Calculated properties

| Crystal | Symmetry | System | Theory | Result |
|---|---|---|---|---|
| LaTiSbO6 | P312 | - | r²SCAN+U | incompressibility 145 GPa |
| CdAlSbSe | R3m | temperature: 600, bands: hse06, doping: 19 | Boltzmann transport at a constant relaxation time (r²SCAN's bands fitted to HSE06's, with spin-orbit coupling) | Seebeck coefficient at 600 K and an electron concentration of 10¹⁹ cm⁻³ in the constant relaxation time approximation -153 uV/K; m*_cond (10¹⁹ electrons/cm³, 600 K) 0.17 mₑ; complexity factor at 600 K under 10¹⁹ cm⁻³ electron doping 0.8; maximum n-type power factor at 600 K (τ = 10 fs) 4.0 μW/(cm K²); doping-optimised n-type power factor along the most favourable axis at 600 K for a 10 fs scattering time 5.1 μW/(cm K²); peak σS² along the most favorable axis relative to σS² along the least favorable axis at equal n-type doping (600 K) 1.4 |
| BeSiN₂ | P4̄m2 | - | DFT-r2SCAN | clamped-ion permittivity ε∞ computed with the r2SCAN functional 4.28 |
| Y₂InN | Cmcm | (011) facet | DFT-r2SCAN | work function Φ 3.21 eV |